Simulation summary

Formula, Space group, System, Method, Remark, E_sol at the solubility limit [eV], Solute-induced volume change [Å³ per solute atom]
MnB4, Pnnm, dilute Cu solute, r²SCAN, it replaces B, 2.45, 7.0
ThRh2Ge2, I4/mmm, dilute P solute, r²SCAN, it replaces Ge, 0.37, -4.2
CePd2Si2, I4/mmm, dilute As solute, r²SCAN, it replaces Si, 0.57, 3.7
Ir3Si, I4/mcm, dilute As solute, r²SCAN, it replaces Si, 0.83, 3.0